First-principles data

## LaInTe2 (space group Amm2)
LDA results
remark: without LO-TO splitting
highest optical phonon frequency at Γ: 164 cm⁻¹